Computed values

Compound, Space group, measured, Method, Remark, Result
orthorhombic LaLuBiO2, #74, -, r2SCAN+rVV10, -, volume 21.1 Å³/atom
Sr2AuN, Cmcm, -, rev-vdW-DF2, -, net magnetization 0.00 μB per atom
triclinic Na2Ca(CO3)2, #1, "Na2Ca(CO3)2 (natrofairchildite): refractive index = 1.525 (single crystal, at 589 nm, in the basal plane)", "r2SCAN, of the electrons alone, at long wavelengths", -, refractive index (RI) 1.550; birefringence 0.161
trigonal SrMgBiH, #156, -, GGA-PBEsol, -, net magnetization 0.00 μB per atom
M'-type LuTaO4, -, -, DD-r2SCANH with spin-orbit coupling, -, "smallest vertical gap relative to the band gap E_g, both from DD-r2SCANH 0.32 eV"
tetragonal RbPb2Cl5, #140, -, r2SCAN+rVV10, -, frequency of the highest optical mode at q = 0 neglecting LO–TO splitting 220 cm-1; frequency ω of the phonon with the highest Raman intensity 208 cm-1; Raman scattering efficiency of the strongest peak above 50 cm⁻¹ 364.0 10⁻⁹ per cm and steradian; Raman efficiency summed over all non-longitudinal modes above 50 cm⁻¹ 890.5 10⁻⁹ per cm and steradian; area of the strongest Raman peak normalized to the total area above 50 cm⁻¹ (LO phonons omitted) 41 %
orthorhombic CsTaMoO6, #46, -, "r2SCAN with independent particles and G0W0's gap, where absorption reaches 1 per μm", "by direct transitions alone, 0.12 eV above the indirect gap", photon energy at which the absorption coefficient reaches 1 μm⁻¹ 4.50 eV
orthorhombic Bi2O3, #45, -, G0W0@r2SCAN (with r2SCAN's spin-orbit coupling added), -, "theoretical direct bandgap E_g,dir (G0W0 with SOC) 3.41 eV; theoretical difference between the direct and fundamental band gaps (G0W0+SOC) 0.27 eV"
fergusonite LuNbO4, -, -, r²SCAN, without LO-TO splitting, highest Γ-point phonon frequency 812 cm-1
tetragonal Mg3Hg4Pb, #123, -, GGA-PBEsol, -, net magnetization 0.00 μB per atom
hexagonal TbPdIn, #189, -, r²SCAN, 4f moments left out, net magnetization 0.00 μB per atom
cubic HfOS, #198, -, r2SCAN+rVV10, -, highest hole effective mass in any crystal direction 1.26 mₑ; separation ΔE between the top valence band and the next lower band at the hole band edge 0.00 eV; smallest vertical gap to the next band up among states near the conduction band edge 0.00 eV; closest approach in energy of the top valence band to the next lower band around the VBM 0.00 eV; absolute CBM offset between spin channels 0.00 eV; depth of the highest opposite-spin valence state below the valence band maximum 0.00 eV
rhombohedral Rb4MgP2, #166, -, r2SCAN+rVV10, -, net magnetization 0.00 μB per atom
baddeleyite-type NbON, P21/c, -, "r2SCAN with independent particles and HSE06's gap, at long wavelengths", -, long-wavelength birefringence in the independent-particle approximation 0.212; zero-frequency IPA refractive index n(0) 2.90
monoclinic Cs2RbBiF6, #14, -, HSE06, -, theoretical E_gap 6.38 eV
NdTiTaO6, Pmc21, -, "r2SCAN, of the electrons alone, at long wavelengths", -, refractive index (RI) 2.278; birefringence 0.155